When Li2TeCl6 [P-31m, trigonal] is calculated with r2SCAN+rVV10, the interlayer sliding barrier is 0.96 meV/Å^2 and the interlayer sliding barrier (at the harder gap if there are two) is 0.96 meV/Å^2.